DFT results

Compound	Symmetry	Case	Method	E_vac − EF [eV]
(110)-oriented intermetallic YZrZn₂ surface	P4/mmm	film thickness 9.6 Å	MS-PBEl	3.38
Ta5Mo4	I4/mmm	(100) surface, 19.3 Å film	MS0	3.99